DFT results

With DFT-r2SCAN, we obtain for magnesium orthovanadate in Cmce, No. 64 (biaxially strained by +0.5% in the (100) plane) (remark: without LO-TO splitting) a highest-frequency Γ mode without LO–TO splitting of 924 cm^-1.
With DFT-PBEsol, we obtain for GaPtNiCa2 in Imm2, No. 44 (under an applied pressure of 4.5 GPa) a mean atomic volume of 19 Å³/atom.